Simulation summary

- the gas-phase dissociative electron attachment e⁻ + TiOI → TiO + I⁻: PBE0-D3(BJ)//ωB97X-D3(BJ) (remark: not checked against measurements) thermochemical threshold energy at 0 K 0.27 eV
- the gas-phase dissociative ionization e⁻ + Al(NMe2)2 → Al(NMe2)⁺ + NMe2 + 2 e⁻: r2SCAN-D4//ωB97X-D3(BJ) (remark: not checked against measurements) thermochemical threshold energy at 0 K 9.77 eV
- gas-phase dissociative electron attachment e⁻ + PhNHMe → Ph⁻ + NHMe, parent molecule: N-methylaniline: PBE0-D3(BJ)//ωB97X-D3(BJ) (remark: not checked against measurements) thermochemical threshold energy at 0 K 3.29 eV
- dissociative electron attachment to gas-phase CoF producing Co⁻ and F: ωB97M-V//ωB97X-D3(BJ) (remark: not checked against measurements; a ground state's spin is unsure; spin-contaminated) thermochemical threshold energy at 0 K 3.87 eV